compound  symmetry  method  volume [Å³ per atom]
Ti2PdAg  Fm-3m  PBEsol  16.0